- C<sub>13</sub>H<sub>9</sub>BrN<sub>4</sub> (Cc, #9): r2SCAN+rVV10 hole mass m<sub>h</sub> at 3 degrees from [101] 0.86 m₀, hole mass m<sub>h</sub> at 4 degrees from [10−1] 37 m₀
- Ba8AuSn2 (C2/m), 119Sn Mössbauer spectrum: DFT (r2SCAN) Sn Mössbauer isomer shift with respect to CaSnO<sub>3</sub> or SnO<sub>2</sub> 1.93 mm/s, η of the EFG at Sn 0.85
- WV<sub>6</sub>Nb (Amm2, #38): DFT (r2SCAN) ρλ along the worst axis 14.3 ×10⁻¹⁶ Ω m²
- BaSrLaBiO6 (Pc): DFT (r2SCAN) hole effective mass along the b axis 4.9 m₀, hole mass m<sub>h</sub> at 14 degrees from [10−1] 6.1 m₀, hole mass m<sub>h</sub> at 21 degrees from [101] 11 m₀
- BiSiTe3 (R-3): r2SCAN shifted to the HSE06 gap + spin-orbit coupling calculated absorption onset relative to the band gap 0.19 eV, energy at which direct absorption first reaches 10 per micrometre 1.34 eV, absorption coefficient at 589 nm from direct transitions 45 per μm, maximum theoretical PV efficiency for a 0.5-micrometer-thick absorber (direct absorption only) 12.8 %
- GdRbSeS (R3m, #160): r2SCAN+rVV10 basal-plane hole effective mass 0.66 m₀, effective hole mass along the crystallographic c axis 4.5 m₀
- La<sub>4</sub>CaAs<sub>5</sub> (Immm, #71): r2SCAN+rVV10 ΔH<sub>f</sub> -1.7 eV per atom
- CeAu2Cl6 (C2/c): r2SCAN+rVV10 ΔH<sub>f</sub> -1.3 eV per atom
- RhMg<sub>2</sub>CaBa (P4/mmm, #123): DFT (r2SCAN) occupation n_5p per Ba atom 6.0, centre of gravity of the occupied Ba 5p states with respect to the Fermi energy -14.48 eV, occupation n_4d per Rh atom 9.1, centre of gravity of the occupied Rh 4d states with respect to the Fermi energy -2.03 eV
- BiKGeS<sub>4</sub> (P2<sub>1</sub>/c, #14): r2SCAN+rVV10 hole effective mass along the b axis 1.2 m₀, hole mass m<sub>h</sub> at 31 degrees from [101] 3.2 m₀, hole mass m<sub>h</sub> at 18 degrees from [10−1] 7.0 m₀
- PbBAsO<sub>5</sub> (P3<sub>1</sub>, #144): DFT (r2SCAN) conduction-band effective mass 0.83 m₀
- C<sub>16</sub>H<sub>11</sub>N<sub>3</sub> (P-1, #2): hybrid DFT (HSE06) calculated energy gap 3.9 eV